Calculated properties

| Crystal | Case | Theory | Remark | Shortest bond from adsorbate Ta to surface Mo [Å] | Shortest bond from adsorbate F to surface Mo [Å] | Largest Δd(Ta-F) on adsorption [Å] |
|---|---|---|---|---|---|---|
| TaF5 on clean Mo(110) | molecular adsorbate, areal density 0.89 nm⁻² | r2SCAN+rVV10 | partly dissociated, with a bond stretched by over 18% | 2.58 | 2.19 | 0.384 |